1. tetragonal Zn-Ti-Ga compound ZnTiGa2 (P4/mmm): PET-MAD-S 1.6 (machine-learned potential) E_f -0.40 eV/atom
2. trigonal ZrSi2O6 (P-31m): DFT-r2SCAN E_f -3.16 eV/atom
3. Ag2SnPbBr6 (Cm): DFT-PBEsol E_f -0.71 eV/atom
4. tetragonal ordered In0.5Ga0.5Bi (I-42d): PET-OMat-S (machine-learned potential) E_f 0.04 eV/atom
5. tetragonal cadmium tin arsenide (P-4m2): DFT (LDA) E_f -0.06 eV/atom [experiment: CdSnAs2 (I-42d): formation enthalpy = -60.7 kJ/mol]
6. monoclinic B2S2Te9 (C2): HSE06+D3(BJ) E_f 0.24 eV/atom
7. tetragonal strontium cadmium oxide SrCdO2 (P4/mmm): DFT-PBEsol E_f -1.90 eV/atom
8. monoclinic ordered Sr0.5Ca0.5LaPd2As2 (C2/m): PET-OMat-S (machine-learned potential) E_f -1.12 eV/atom
9. cubic strontium copper phosphide SrCuP (F-43m): DFT-r2SCAN E_f -0.48 eV/atom
10. monoclinic Cd3SbBr2Cl (Pm): DFT-HSE06 E_f -0.76 eV/atom
11. cubic Mg-Hf-Ag compound MgHfAg2 (Fm-3m): DFT-r2SCAN E_f -0.07 eV/atom
12. orthorhombic zirconium zinc germanide Zr2Zn3Ge (Pmm2): DFT-r2SCAN E_f -0.45 eV/atom
13. trigonal Pb2SiC (P3m1): PET-MAD-S 1.6 (machine-learned potential) E_f 0.66 eV/atom
14. cubic magnesium zinc nitride Mg6Zn2N (Fm-3m): r2SCAN-L E_f -0.25 eV/atom
15. tetragonal mercury tin arsenide HgSnAs2 (I-42d): PET-OMat-S (machine-learned potential) E_f 0.00 eV/atom
16. tetragonal ordered GeS0.25Se0.5Te0.25 (P4/mmm): BLYP E_f -0.16 eV/atom
17. orthorhombic Li3NbSe2Te2 (Cmm2): DFT-HSE06 E_f -0.98 eV/atom
18. monoclinic strontium cadmium lead sulfide Sr2CdPbS4 (P2/m): DFT-PBEsol E_f -1.33 eV/atom
19. MgSn2Te3 (P-3m1): BLYP E_f -0.50 eV/atom
20. ZnY2O4 (Cmcm): DFT-PBEsol E_f -2.76 eV/atom
21. AlSb (F-43m): AM05 E_f -0.11 eV/atom [experiment: formation enthalpy = -50.2 kJ/mol (cubic, 298 K)]
22. Bi4Se4IBr2Cl (Cm): DFT (LDA) (remark: doubtful: it includes the strain energy of another functional's geometry) E_f -0.64 eV/atom
23. tetragonal Mg-Ti-Cu compound MgTi2Cu3 (P4/mmm): DFT-HSE06 E_f -0.06 eV/atom
24. rhombohedral cadmium gallium oxide Cd2Ga2O5 (R3m): DFT-PBEsol E_f -1.43 eV/atom